hexagonal lanthanum oxide
functional: G0W0 with the Bethe-Salpeter equation (from r2SCAN)
energy of the lowest direct exciton by G0W0 and the Bethe-Salpeter equation: 5.42 eV